{"compound": "Hf2Si3C4Ge", "space_group": "R3m, #160", "method": "PBE", "D(E) averaged from about 0.2 eV below to about 0.2 eV above E_F [states/eV per atom]": 0.174}
{"compound": "CdZn3SeTe3", "space_group": "P3m1, #156", "system": "at p = 1.5 GPa", "method": "HSE06@PBE", "calculated E_g [eV]": 1.04}